First-principles data

hexagonal PdKCsGe2 [P-6m2] ((10-10) in-plane biaxial strain of +1%) was studied in DFT (r2SCAN), where its strain energy equals 2.066 meV/atom and its mean in-plane normal stress in the tension-positive convention equals 0.762 GPa.

Within r2SCAN+D3(BJ), monoclinic Bi2Sb2S2TeSe3 [Cm] is found to have a theoretical band gap of 0.67 eV.

Within DFT (r2SCAN), SnO2 [Pbca] (+0.5% biaxial strain in the (001) plane) (remark: without LO-TO splitting) is found to have an ω_max(Γ) of 731 cm-1. Measurements on unstrained SnO2 (rutile, P42/mnm) find a highest zone-centre phonon of 776 cm⁻¹ (B2g Raman).

hexagonal molybdenum ditelluride (uniaxial strain ∥ [1-100]: +0.75%) was studied in rev-vdW-DF2, where its mean strain normal to the load axis equals -0.165 %.

orthorhombic Cu2InSb [Pmmm] was studied in hybrid DFT (HSE06), where its theoretical band gap equals 0.00 eV.

NbV2Mn3Al6 [Imm2] was studied in DFT-LDA (remark: doubtful: the gap is so narrow that the bands may be inverted), where its conduction-band effective mass equals 0.65 m_0.

Within DFT (r2SCAN), hexagonal In2Ni4CaLa [P-6m2] is found to have a cell volume per atom of 19.9 Å³ per atom.

Within DFT (PBEsol), PtAg3 [Pm-3m] (+3% uniaxial strain along [111], other dimensions held) (remark: without LO-TO splitting) is found to have an ω_max(Γ) of 178 cm-1.